DFT results

* chlorine at the [1-10] tilt Σ11 (113) symmetric coincidence-site-lattice grain boundary in FCC Rh, solute concentration at the boundary of 1 atom/0.84 nm²: DFT-r2SCAN (remark: not checked against measurements) free-surface segregation energy from a substitutional site in bulk Rh (negative if bound) (solute left where the cleavage finds it) -4.92 eV